Formula; Symmetry; Case; Theory; Remark; Result
Cd1 Cs1 Nd1 Te3; No. 63; (010) facet; band alignment (HSE06, as a correction to r²SCAN+rVV10); -; "height of the HSE06 conduction band edge above the water reduction level at pH 7 2.78 eV; E(O₂/H₂O) − E_V (HSE06, pH 7) -2.02 eV; minimum HSE06 band-edge margin of the lowest-energy surface for straddling the water redox potentials at neutral pH -2.02 eV"
Be1 Cd3 Te4; No. 121; (110) facet, against: water; band alignment (HSE06, as a correction to r²SCAN+rVV10); -; "height of the HSE06 conduction band edge above the water reduction level at pH 7 0.56 eV; E(O₂/H₂O) − E_V (HSE06, pH 7) 0.42 eV; minimum HSE06 band-edge margin of the lowest-energy surface for straddling the water redox potentials at neutral pH 0.42 eV"
Cl2 Dy1 H1; No. 194; (0001) facet; band alignment (HSE06, as a correction to r²SCAN+rVV10); -; "height of the HSE06 conduction band edge above the water reduction level at pH 7 1.57 eV; E(O₂/H₂O) − E_V (HSE06, pH 7) 2.58 eV; minimum HSE06 band-edge margin of the lowest-energy surface for straddling the water redox potentials at neutral pH 1.57 eV"
Cd3 Mg1 Te4; No. 215; (110) facet, against: water; band alignment (HSE06, as a correction to r²SCAN+rVV10); -; "height of the HSE06 conduction band edge above the water reduction level at pH 7 0.09 eV; E(O₂/H₂O) − E_V (HSE06, pH 7) 0.67 eV; limiting driving force for water splitting at pH 7 (HSE06) 0.09 eV"
As1 Pt1 S1; No. 60; (100) facet; band alignment (HSE06, as a correction to r²SCAN+rVV10); -; "height of the HSE06 conduction band edge above the water reduction level at pH 7 -0.09 eV; E(O₂/H₂O) − E_V (HSE06, pH 7) 0.92 eV; minimum HSE06 band-edge margin of the lowest-energy surface for straddling the water redox potentials at neutral pH -0.09 eV"
β-lithium beryllium silicate; -; (010) facet, atoms: as cut, against: water; band alignment (HSE06, as a correction to r²SCAN+rVV10); -; "height of the HSE06 conduction band edge above the water reduction level at pH 7 4.64 eV; E(O₂/H₂O) − E_V (HSE06, pH 7) 2.21 eV; limiting driving force for water splitting at pH 7 (HSE06) 2.21 eV"
Ga2 Se1 Si1; No. 122; (110) facet; band alignment (HSE06, as a correction to r²SCAN+rVV10); about 0.5 eV more on a face of like energy; height of the HSE06 conduction band edge above the water reduction level at pH 7 0.46 eV
Ag1 In3 Sb2 Te2; No. 42; (010) facet, against: water; band alignment (HSE06, as a correction to r²SCAN+rVV10); -; "height of the HSE06 conduction band edge above the water reduction level at pH 7 -0.29 eV; E(O₂/H₂O) − E_V (HSE06, pH 7) -0.32 eV; minimum HSE06 band-edge margin of the lowest-energy surface for straddling the water redox potentials at neutral pH -0.32 eV"